Calculated properties

crystal; system; method; remark; result
reaction MoH2Cp2* → MoH2(cyclo[CCHCHCHCH])(Cp)* + H* on Mo(110) precovered with 1.1 (Cp) per nm²; supercell area of 1.75 nm²; harmonic transition-state theory on optB88-vdW//rev-vdW-DF2; "the same calculation in rev-vdW-DF2 missed its lab check on clean surfaces' barriers; may be too fast, as any rise to the separated fragments isn't counted"; log10 of the reaction probability per collision from the gas (300 °C, if the layer doesn't block it) 0.0
SiH2Cl2/W(110); -; rev-vdW-DF2; "this method missed its lab check; some starts fell apart, so it may be short-lived"; "adsorption energy (negative if bound) -2.74 eV; formation energy (against HCl(g), SiH4(g) and H2(g)) -4.33 eV"
interstitial Sn in organosilicate glass (SiCOH) with CH2 making up a quarter of the inter-silicon bridges; total cell charge +1, mean over cells of the lowest-energy site; r2SCAN; the glass is a bond-switching model; "Bader charge of Sn 0.85 e; net spin moment 1 μB"
lutetium-doped AlN, hexagonal BN-like polymorph with planarity enforced, 8.33% cation-site doping; in-plane lattice fixed to that of wurtzite (0001) at -1% biaxial strain, one Al44Lu4N48 special quasirandom structure; HSE06 on r²SCAN+rVV10 geometries; not checked against measurements; energy relative to the wurtzite film 481.3 meV per formula unit
clean CoSi2(111) surface with Si–Co–Si trilayer termination; "Ta atom (in Cl3Ta; bonded to 3 Cl, and to 4 Si and 3 Co of the surface) of reacted TaCl5 (split into Cl3Ta (on Co and Si), Cl (on Si) and Cl (on Co and Si)), coverage 0.91 × 10¹⁴ cm⁻²"; r²SCAN ΔSCF on r²SCAN+rVV10 geometries; "not checked against measurements; other products may be lower; less sure for a transition metal in a compound"; "core-level Ta 4f7/2 binding-energy shift (relative to Ta bonded to 5 Cl in gaseous TaCl5, after adding the adsorbate-free surface's work function) -5.16 eV; initial-state part of the Ta 4f7/2 shift (relative to Ta bonded to 5 Cl in gaseous TaCl5, after adding the adsorbate-free surface's work function) -2.06 eV; final-state (screening) part of the Ta 4f7/2 shift (relative to Ta bonded to 5 Cl in gaseous TaCl5, after adding the adsorbate-free surface's work function) -3.10 eV"
isolated Na atom on unsupported graphene with a carbon divacancy; at its adsorption site; r²SCAN+rVV10; this method missed its lab check; distance from the sheet's mid-plane 1.90 Å
wurtzite-type AlN with ytterbium substituted on 25% of the cation sites; stress-free, one Al36Yb12N48 SQS, homogeneous ferroelectric reversal along the path through the layered-hexagonal nonpolar reference; r²SCAN+rVV10; 4f levels left out; "volume per cation site (at the transition state) 22.55 Å³; c/a ratio (at the transition state) 1.282; calculated band gap (at the transition state) 2.3 eV"
OH-terminated amorphous Al2O3 (7.2 OH nm⁻²); "reaction O-H* + MoO2Cl2 → O-MoO2Cl* + HCl at a full inhibitor layer of butanoic acid (bound by nPrCOOH + OH* → C4H7O2* + H2O; 4.5 per nm²), at a gas pressure of 10 Pa, in a 1.11 nm² simulation cell"; transition-state theory on optB88-vdW//r²SCAN+rVV10; "not checked against measurements; from a constrained structure, not a true saddle; one patch of a glass that a learned potential made; the constraint may raise the top; the slab has a lower form; the true top may be higher; with estimated vibrations"; "Arrhenius activation energy of the reaction from the adsorbed state (400 °C) 2.49 eV; log10 of the rate constant of the reaction from the adsorbed state in s⁻¹ (400 °C) -6.2; log10 of the reaction probability per collision (400 °C) -19.3"